Calculated properties

We ran r²SCAN+rVV10 on rhombohedral CsDyS<sub>2</sub> [R-3m] and found that its electron density of states mass is 1.1 m_e, its effective density of conduction states at 300 K is 3.1e+19 per cm³, its distance to the next conduction band is 2.07 eV, its hole mass is 0.93 m_e, its hole density of states mass is 1.9 m_e and its effective density of valence states at 300 K is 6.5e+19 per cm³.
When orthorhombic Na<sub>3</sub>WO<sub>3</sub>N [Pmn2<sub>1</sub>] is calculated with r²SCAN, the electron mass (along a) is 0.77 m_e, the electron mass (along b) is 0.79 m_e and the electron mass (along c) is 0.90 m_e.
We ran r²SCAN+U shifted to the HSE06 gap on rhombohedral MgMoF<sub>6</sub> [R-3] and found that its computed onset above band gap is 0.06 eV, its onset of direct absorption at 10 per μm is 5.55 eV, its direct absorption at 589 nm is 0.00 per μm and its efficiency of an ideal solar cell 0.5 μm thick by direct absorption is 2.8 %.
We ran r²SCAN on Rb4MgH6 [P4/mnc] and found that its electrons per atom (filled shells, Rb 4p) is 6.0, its band centre from the valence band top (filled shells, Rb 4p) is -10.59 eV, its electrons per atom (filled shells, H 1s) is 1.7 and its band centre from the valence band top (filled shells, H 1s) is -0.79 eV.